Calculated properties

r²SCAN gives ScInAl2N4 (space group Cm) an atomic volume of 10.3 Å3/atom.
PBEsol gives MgHg4STe4 (space group I-4m2) (+1.5% biaxial strain in the (001) plane) an atomic volume of 32.5 Å3/atom.
HSE06 predicts that OsIn3 (space group P42/mnm) has an atomic volume of 22.6 Å3/atom.
PET-MAD-S 1.6 (machine-learned potential) gives Ta3Rh5 (space group Amm2) an atomic volume of 15.1 Å3/atom.
TM gives In2Ge2S7 (space group Fd-3m) an atomic volume of 20.3 Å3/atom.
r²SCAN gives In4AlP4Sb (space group R3m) an atomic volume of 26.4 Å3/atom.
SevenNet-l3i5+D3(BJ) (machine-learned potential) predicts that ordered InP0.2As0.8 (space group I-4m2) has an atomic volume of 28.0 Å3/atom.
r²SCAN predicts that ordered Pt5Si0.5Ge0.5 (space group P-1) (remark: doubtful: the cells may differ in a second way, such as a distortion that only some of them made, so their differences needn't come from the stated change) has an atomic volume of 15.4 Å3/atom.
PET-OMat-S (machine-learned potential) predicts that Ba4PI4Br (space group C2/m) has an atomic volume of 48.0 Å3/atom.
vdW-DF2 predicts that ZnCd2S2Se (space group Imm2) has an atomic volume of 27.1 Å3/atom.
PET-OMat-S (machine-learned potential) predicts that DyWO4 (space group Cmmm) has an atomic volume of 13.6 Å3/atom.
PBEsol predicts that Sc2InN3 (space group Immm) has an atomic volume of 11.7 Å3/atom.
r²SCAN predicts that BaLaTeS (space group C2/m) has an atomic volume of 33.2 Å3/atom.
LDA predicts that ScAuPb (space group F-43m) has an atomic volume of 22.5 Å3/atom.
PET-OMAD-S (machine-learned potential) predicts that ZrTi2Ag (space group P4/mmm) has an atomic volume of 18.0 Å3/atom.
r²SCAN gives CsZn4BiAs2 (space group P4/mmm) (+1% uniaxial strain along [001]) an atomic volume of 25.5 Å3/atom.